Computed values

## Ca2NF (calcium nitride fluoride) [No. 227], O_N, in the growth that favours it most
r²SCAN with HSE06 band edges results
remark: further charges may be stable
defect formation enthalpy with the Fermi energy at midgap: -0.40 eV

## RbSn2(PO4)3 [R-3], Ba on Rb's site, site 3a at 0 0 0, in the growth that favours it most
r²SCAN with HSE06 band edges results
defect formation enthalpy with the Fermi energy at midgap: -0.75 eV

## CdCu4S8Sn2Zn [No. 111], N_S, site 4n at 0.26 0.26 0.63, in the growth that favours it most
r²SCAN with HSE06 band edges results
defect formation enthalpy with the Fermi energy at midgap: 2.75 eV

## double perovskite InNbO6Sr2 [No. 14], Va_In, in the growth that favours it most
r²SCAN with HSE06 band edges results
remark: further charges may be stable
defect formation enthalpy with the Fermi energy at midgap: 1.16 eV